formula	functional	remark	result
AlH3 on Al-terminated ZrAl3(110) with the ZrAl₃-type (D0₂₃) structure	rev-vdW-DF2	-	shortest bond from adsorbate Al to surface Al 2.65 Å; shortest adsorbate-to-substrate Al–Zr bond distance 2.92 Å; shortest adsorbate-to-substrate H–Al bond distance 1.74 Å; longest intra-adsorbate Al-H bond length 1.80 Å
Al(C2H5)2F on the Al-terminated (100) surface of NiAl	rev-vdW-DF2	some starts fell apart, so it may be short-lived	shortest bond from adsorbate Al to surface Al 2.69 Å; shortest adsorbate-to-substrate C–Al bond distance 2.22 Å; shortest adsorbate-to-substrate F–Al bond distance 1.83 Å; longest intra-adsorbate Al-C bond length 2.19 Å; maximum C–C bond distance in the adsorbate 1.54 Å; intramolecular Al–F bond length of the adsorbed species 1.89 Å
AlH adsorbed on Al/Cu-terminated η2-CuAl(001) (axes b < c < a)	rev-vdW-DF2	-	shortest bond from adsorbate Al to surface Al 2.60 Å; shortest adsorbate-to-substrate Al–Cu bond distance 2.73 Å; shortest adsorbate-to-substrate H–Al bond distance 1.76 Å; intramolecular Al–H bond length of the adsorbed species 1.76 Å